Calculated properties

- SiO2(101) surface (α-cristobalite) bearing 4.9 OH/nm² as single silanols, reaction O-Zr(NMe2)3* + H → O-Zr(NMe2)2* + HNMe2 (ligand's removal by a hydrogen atom; following O-H* + Zr(NMe2)4 → O-Zr(NMe2)3* + HNMe2; the grafted Zr is bonded to one O and one OH of the surface), 1.63 nm² cell: ωB97M-V//r²SCAN+rVV10 (remark: not checked against measurements; a lower path may exist; an electron probably moves on adsorption; the surface has already gained unpaired spins) activation barrier relative to the adsorbed state 0.03 eV
- Ir(111) with 1.0 O per nm² on its terrace, etch step *IrO + *O → IrO2(g) (the Ir is an adatom, and takes O from the terrace), 1.02 nm² cell: r²SCAN+rVV10 (remark: not checked against measurements; a higher saddle may lie on the way) barrier height 1.04 eV, activation energy of the reverse reaction, measured from the adsorbed products 0.46 eV
- (2×1) Si(100) with one hydrogen atom chemisorbed on each atom of the surface dimers, etch step (*Si)2(*SiH)SiH + H(g) → (*Si)(*SiH)SiH2 + *Si (H• breaking the Si-Si back bond; doped with P; P in place of a subsurface Si, two bonds from the site), 1.18 nm² cell: r²SCAN+rVV10 (remark: this method missed its lab check on barriers; for very heavy doping, and the dopant's effect is uncertain by about 0.1 eV; no saddle was found; semilocal DFT tends to lower or remove radicals' barriers) activation barrier with respect to the path's initial configuration 0.00 eV
- otherwise clean Si(001)-(2×1) with all first-layer atoms being Ge, reaction GeH2* → Ge* + H2(g) (elimination from an adsorbed fragment; the group's H leaves with one of its own H atoms) bridging the two atoms of one dimer (Ge and Ge), 2.36 nm² cell: r²SCAN+rVV10 (remark: not checked against measurements; the surface rearranged as it relaxed) forward activation energy 1.09 eV, reverse reaction barrier relative to the adsorbed product state 0.46 eV
- NH2/NH-terminated β-Si3N4(0001) (6.0 NH2/nm², 6.0 NH/nm²), etch step (*N)2(*NH)SiH + HF(g) + H2O(g) → (*N)2SiHF···*NH2 + H2O(g) (HF adding across the Si-N back bond (to *NH), with H2O as the proton's relay), 1.50 nm² cell: HSE06-D3(BJ)//r²SCAN+rVV10 (remark: r2SCAN+rVV10 missed its lab check on barriers) activation barrier relative to the adsorbed reactants 0.90 eV, transition-state energy minus the sum of the isolated reactant energies -0.18 eV, activation energy of the reverse reaction starting from the adsorbed products 0.40 eV, ΔE_overall (maximum of later-state minus earlier-state energy, incl. desorption) 1.11 eV
- hydroxyl-covered α-Al2O3(0001) surface bearing 15.3 bridging OH groups nm⁻², reaction O-AlMeCl* + H2O → O-AlCl(OH)* + CH4 (co-reactant's ligand exchange; following O-H* + AlMe2Cl → O-AlMeCl* + CH4; the grafted Al is bonded to one O and two OH of the surface), 1.37 nm² cell: RPBE//r²SCAN+rVV10 (remark: r2SCAN+rVV10 missed its lab check on barriers) activation barrier relative to the adsorbed state 0.76 eV, ΔE‡ measured from the infinitely separated reactants 0.52 eV, reverse reaction barrier relative to the adsorbed product state 2.23 eV
- amorphous HfO2 with 6.7 OH per 100 Å² of surface, reaction [C2H5O]* + Hf(OtBu)4 → OtBu* + [C2H5O]Hf(OtBu)3 (Hf(OtBu)4 = tetrakis(tert-butoxo)hafnium) at a full inhibitor layer of ethanol (bound by EtOH + OH* → C2H5O* + H2O; 5.9 per nm²), 1.19 nm² cell: r²SCAN+rVV10 (remark: not checked against measurements; crowded by its periodic images; from a constrained structure, not a true saddle; one patch of a glass that a learned potential made; the constraint may raise the top) activation energy from the adsorbed state 2.91 eV
- clean GaN(000-1) 2x2, Ga adatom model, reaction N2H4(g) → NH2* + NH2* (dissociative adsorption; NH2 goes to the N rest atom and NH2 to the Ga adatom) at an adatom and the nearest rest atom (bare Ga and bare N), 1.05 nm² cell: HSE06-D3(BJ)//r²SCAN+rVV10 (remark: r2SCAN+rVV10 missed its lab check on barriers) activation barrier relative to the adsorbed state 1.57 eV, ΔE‡ measured from the infinitely separated reactants -0.33 eV, activation energy of the reverse reaction 2.73 eV